DFT results

According to r2SCAN meta-GGA, an O atom (bonded to 2 In and 2 Zn; 3.14 Å from the defect) at an O vacancy holding two H (charge +2; as one H on metal and a hydroxyl; the missing O was bonded to 3 Zn; nearest metals Zn at 1.8 Å, Zn at 2.2 Å, Zn at 2.5 Å, Zn at 3.2 Å and In at 3.7 Å) in a-InGaZnO$_4$ (cooling rate 270 K/ps) (remark: not checked against measurements; a learned potential made the glass; without the cell's charged background, about 0.2 eV higher per unit of positive charge; with the core hole its sign may differ) has an initial-state O 1s binding-energy shift (relative to its element's mean in the defect-free film) of 0.18 eV and an initial-state O 1s binding-energy shift (relative to the same atom without the defect) of 0.00 eV.